DFT results

r2SCAN+rVV10 run on a-SiO2 with 4.1 surface OH sites per nm², band of the N-C stretch of CH3 bonded to N (mixed with the N-C stretch of CH2 bonded to C and N; the higher in wavenumber of 2 such; one mode per cell) at the reacting site before the step O-H* + O-Hf(NEtMe)3* → (O)2Hf(NEtMe)2* + HNEtMe (earlier: Hf(NEtMe)4 binds at O-H and loses NEtMe as HNEtMe), simulation cell of 1.5 nm² (remark: one small patch, and a learned potential made the glass) finished: mean bond length ⟨r⟩ of the stretching bonds = 1.463 Å, Cartesian harmonic force constant k coupling the two atoms along their bond = 18.7 eV/Å², share of the assigned vibration in the band = 30 %